Crystal; Space group; Method; Remark; Energy of mixing from WSnTe4 and WSnS4 in the Cm structure [meV/atom]
W2Sn2Te3S5; P1; BEEF-vdW; doubtful: it includes the strain energy of another functional's geometry; -7.495
triclinic W2Sn2TeS7; P1; BEEF-vdW; doubtful: it includes the strain energy of another functional's geometry; -7.995